Computed values

formula & system & theory & remark & optical charge-transition level from charge -2 to -3, relative to the 4H-SiC VBM [eV] & Franck-Condon relaxation energy in charge state -3 after the vertical transition from -2 [eV] & optical charge-transition level from charge -3 to -2, relative to the 4H-SiC VBM [eV] & Franck-Condon relaxation energy in charge state -2 after the vertical transition from -3 [eV] & ΔQ (-2/-3) [amu^½ Å] \\
\hline
missing Si atom near the SiO₂/4H-SiC(11-20) interface & 4H-SiC region, 6.8 Å from interface no. 1, 4 C in the site's first coordination shell & HSE06 hybrid DFT & one site in one model; this method missed its lab check & 3.21 & 0.35 & 2.50 & 0.36 & 0.9 \\